DFT results

Calculations on a Zn atom (neighbours O at 1.87, 1.87 and 1.90 Å; nearest metal Zn at 2.74 Å; 3.6 Å from the defect) at interstitial H (charge +1; as a hydroxyl; nearest metals Zn at 2.4 Å, Zn at 2.5 Å, In at 2.6 Å, In at 2.9 Å and Zn at 2.9 Å) in amorphous indium-zinc oxide (1:3 In:Zn) with r²SCAN ΔSCF (remark: not checked against measurements; a learned potential made the glass; includes a lasting rearrangement of the glass; without the cell's charged background, about 0.2 eV higher per unit of positive charge) yield a zinc 2p core-level binding energy minus its mean value in the film without defects of 0.46 eV.
With HSE06 ΔSCF on r²SCAN geometries, we obtain for the nearest metal to an H on metal at two interstitial H from a split H2 (charge 0) in amorphous indium-zinc oxide (2:1 In:Zn) (remark: not checked against measurements; a learned potential made the glass) an average Zn 2p binding energy shift for 4 sites occupied by Zn, with respect to the Zn average in the defect-free film of 0.17 eV, a ΔE_B(Zn 2p) relative to the Zn average in the defect-free film (minimum of 4 Zn sites) of 0.02 eV, a shift in Zn 2p core-electron binding energy (ΔCEBE) from the Zn average of the film without defects, maximum of 4 zinc sites of 0.44 eV and an intersite spread in the chemical shift of the Zn 2p photoelectron binding energy (1σ, restricted to the 4 sites where that atom is Zn) of 0.18 eV.